First-principles data

Calculations on W_4 on clean monoclinic WO3(001) (putative global minimum, unreacted with the surface) with rev-vdW-DF2 (remark: the same calculation in r2SCAN+rVV10 missed its lab check; may include a change of the surface itself; an atom lies within the surface; includes a change of depth between the clusters; rests on an intact structure that is metastable against reacting with the surface) yield an energy to split into supported clusters of 2 and 2 atoms of 0.31 eV. Calculations on a cluster of 4 iron atoms on an octahedrally coordinated (1T) HfS2 monolayer (putative global minimum, unreacted with the surface) with HSE06+D3(BJ)//r2SCAN+rVV10 (remark: the same calculation in r2SCAN+rVV10 missed its lab check; rests on an intact structure that is metastable against reacting with the surface) yield an energy to split into supported clusters of 2 and 2 atoms of -0.08 eV.